Ti2MnRu3 intermetallic (space group P4/mmm) by DFT-PBEsol -> calculated density 9.141 g/cm^3, average nearest-neighbor distance 2.606 Å, a-axis length 3.037 Å, length of lattice vector c 8.937 Å, average of the 14 shortest interatomic distances from the Ti site 2.796 Å
Cu2Ga2SeTe3 (space group Amm2) by DFT (r2SCAN) -> calculated density 5.785 g/cm^3, average nearest-neighbor distance 2.520 Å, a-axis length 8.419 Å, lattice parameter b 8.396 Å, length of lattice vector c 11.83 Å
MnCoPtAl intermetallic (space group F-43m), +0.5% equibiaxial strain in (110) by DFT-PBEsol -> calculated density 10.74 g/cm^3, average nearest-neighbor distance 2.556 Å, shortest Al nearest-neighbour distance 2.555 Å, longest Al bond length in the first coordination shell 2.575 Å, strain perpendicular to the (110) plane -0.387 %
C6H6AlIO2 (space group P-1) by HSE06+D3 -> calculated density 2.209 g/cm^3, average nearest-neighbor distance 1.201 Å, a-axis length 5.265 Å, lattice parameter b 7.713 Å, length of lattice vector c 10.16 Å, average of the 2 shortest interatomic distances from the Al site 1.708 Å
CoIrNiSi6 (cobalt iridium nickel silicide) (space group P3m1) by DFT (r2SCAN) -> calculated density 6.522 g/cm^3, average nearest-neighbor distance 2.313 Å, a-axis length 3.848 Å, length of lattice vector c 9.499 Å, average of the 8 shortest interatomic distances from the Ir site 2.432 Å
Yb3Ag2HgGe3 (space group Cm) by DFT (r2SCAN) -> calculated density 10.08 g/cm^3, average nearest-neighbor distance 2.811 Å, a-axis length 14.30 Å, lattice parameter b 8.533 Å, length of lattice vector c 7.180 Å, lattice angle β of the conventional cell 119.9 °
YbMn2Sn2 intermetallic (space group I4/mmm) by DFT-PBEsol (remark: not the ground state) -> calculated density 8.592 g/cm^3, average nearest-neighbor distance 2.708 Å, a-axis length 4.095 Å, length of lattice vector c 11.99 Å, average of the 5 shortest interatomic distances from the Sn site 2.635 Å
InGaTeS (space group Cm), ordered, space group Cm, 50% unlike pairs by HSE06+D3 -> calculated density 4.910 g/cm^3, average nearest-neighbor distance 2.543 Å, a-axis length 13.78 Å, lattice parameter b 7.963 Å, length of lattice vector c 9.633 Å, lattice angle β of the conventional cell 118.2 °
NiAuCu2In8 (space group I4/mmm) by DFT (r2SCAN) -> calculated density 8.527 g/cm^3, average nearest-neighbor distance 2.701 Å, average of the 8 shortest interatomic distances from the Ni site 2.681 Å
Mg2Hg2ZnSe5 (magnesium mercury zinc selenide) (space group I-4m2) by DFT (r2SCAN) -> calculated density 5.636 g/cm^3, average nearest-neighbor distance 2.574 Å, a-axis length 4.232 Å, length of lattice vector c 29.94 Å, average of the 4 shortest interatomic distances from the Mg site 2.567 Å
CrRu6Sn intermetallic (space group P4/mmm) by DFT-PBEsol -> calculated density 11.63 g/cm^3, average nearest-neighbor distance 2.620 Å, a-axis length 3.806 Å, length of lattice vector c 7.661 Å, average of the 12 shortest interatomic distances from the Ru site 2.698 Å
RbCoGaF6 (space group P-31c) by DFT (r2SCAN) -> calculated density 3.726 g/cm^3, average nearest-neighbor distance 2.017 Å, a-axis length 5.276 Å, length of lattice vector c 12.13 Å
Mg2Sc2Pd3Pt9 intermetallic (space group Fmm2) by DFT (r2SCAN) -> calculated density 14.87 g/cm^3, average nearest-neighbor distance 2.773 Å, a-axis length 7.893 Å, lattice parameter b 7.951 Å, length of lattice vector c 15.75 Å
MgZrSi2O7 (space group C2) by hybrid DFT (HSE06) -> calculated density 3.732 g/cm^3, average nearest-neighbor distance 1.703 Å, a-axis length 6.502 Å, lattice parameter b 8.460 Å, length of lattice vector c 4.718 Å, lattice angle β of the conventional cell 103.4 °
AlNF (space group C2/m) by rVV10 -> calculated density 1.532 g/cm^3, average nearest-neighbor distance 1.658 Å, a-axis length 4.983 Å, lattice angle β of the conventional cell 97.31 °, average of the 5 shortest interatomic distances from the Al site 2.645 Å
WO2 (tungsten dioxide) (space group I41/amd) by DFT-PBEsol -> calculated density 11.16 g/cm^3, average nearest-neighbor distance 1.983 Å, a-axis length 3.964 Å, length of lattice vector c 8.177 Å, average of the 4 shortest interatomic distances from the W site 1.983 Å [observed: WO2 (δ, P21/c): density = 10.82 g/cm³ (theoretical (X-ray) density)]
ordered Ga0.4Sc0.6N (space group C2/m) by hybrid DFT (HSE06) -> calculated density 5.364 g/cm^3, average nearest-neighbor distance 2.117 Å, a-axis length 9.710 Å, lattice parameter b 4.451 Å, length of lattice vector c 6.819 Å, lattice angle β of the conventional cell 133.7 °
Hf2CoIn intermetallic (space group P4/mmm) by DFT (r2SCAN) -> calculated density 11.78 g/cm^3, average nearest-neighbor distance 2.827 Å, a-axis length 3.112 Å, length of lattice vector c 7.728 Å, average of the 8 shortest interatomic distances from the Co site 2.733 Å
Mo2AlN (molybdenum aluminum nitride) (space group P63/mmc) by DFT-PBEsol -> calculated density 7.710 g/cm^3, average nearest-neighbor distance 2.294 Å, a-axis length 2.832 Å, length of lattice vector c 14.44 Å, average of the 12 shortest interatomic distances from the Al site 2.802 Å
Co6PtPd intermetallic (space group Cm) by DFT-PBEsol -> calculated density 11.65 g/cm^3, average nearest-neighbor distance 2.539 Å, a-axis length 10.19 Å, lattice parameter b 7.209 Å, length of lattice vector c 8.049 Å, lattice angle β of the conventional cell 108.5 °
Mn3PtNi2 (space group Cmmm) by DFT-PBEsol (remark: not the ground state) -> calculated density 10.32 g/cm^3, average nearest-neighbor distance 2.524 Å, a-axis length 3.973 Å, lattice parameter b 11.86 Å, length of lattice vector c 3.260 Å, average of the 12 shortest interatomic distances from the Mn site 2.645 Å
ordered Sn0.5Si0.5C3 (space group Amm2) by DFT-PBEsol -> calculated density 2.629 g/cm^3, average nearest-neighbor distance 1.543 Å, a-axis length 2.530 Å, lattice parameter b 7.597 Å, length of lattice vector c 14.39 Å, average of the 4 shortest interatomic distances from the C site 1.872 Å
NaYO2 (space group I41/amd) by DFT-PBEsol -> calculated density 4.467 g/cm^3, average nearest-neighbor distance 2.275 Å, a-axis length 4.577 Å, length of lattice vector c 10.21 Å, average of the 6 shortest interatomic distances from the Y site 2.293 Å
MgLi2SnS4 (magnesium lithium tin sulfide) (space group I-42m) by DFT (r2SCAN) -> calculated density 2.694 g/cm^3, average nearest-neighbor distance 2.416 Å, a-axis length 5.563 Å, length of lattice vector c 11.36 Å, average of the 4 shortest interatomic distances from the Li site 2.420 Å